Li2CaSiO4 (lithium calcium silicate) (space group I-42m, tetragonal) was studied in r²SCAN, where its theoretical energy band gap equals 6.2 eV.
An O monovacancy in Cs2Mo4O13 (caesium tetramolybdate) (space group P-1, triclinic) was studied in the study of a defect (r2SCAN+rVV10, against HSE06's band edges, with one trapped carrier's self-interaction removed), where its defect formation energy at mid-gap under the most favorable growth conditions equals -0.13 eV.
Ta3Ir4Al (space group P4/mmm, tetragonal) was studied in r²SCAN, where its V/N equals 15 A^3/atom.
HeTi36 (space group P-6m2) (no spin) was studied in r²SCAN, where its crystallographic density D_x equals 4.55 g/cm³, its cohesive energy per atom equals 4.47 eV/atom and its density of states at the Fermi energy equals 0.824 per eV per atom.
Mo3Se3Br (space group R-3) was studied in r²SCAN, where its G equals 21 GPa and its Young modulus equals 53 GPa.
Y4N3 (space group R-3m, rhombohedral) was studied in a learned potential, on slabs that it relaxed and DFT didn't, where its mean surface energy γ of the equilibrium morphology (slabs relaxed by ML force field, not by DFT) equals 1.30 J m⁻², its surface area share of the dominant form in the equilibrium morphology (slabs relaxed by ML potential, not DFT) equals 69 %, its flatness of the Wulff construction from slabs optimized with a machine-learned interatomic potential and not with DFT equals 1.167, its elongation of the equilibrium crystal shape from slabs relaxed with a machine-learned potential rather than DFT equals 1 and its sphericity of the equilibrium crystal shape from slabs relaxed with a machine-learning potential rather than DFT equals 0.86.
CdSO3 (cadmium sulfite) (space group P2_1/c, monoclinic) was studied in HSE06 with spin-orbit coupling, where its difference between the direct and fundamental band gaps (HSE06+SOC) equals 0.31 eV and its spin–orbit lowering of the HSE06 gap E_g equals 0.00 eV.
TiTa2C2 (space group C2/c, monoclinic) was studied in r²SCAN, where its net magnetization equals 0.0 μB per atom.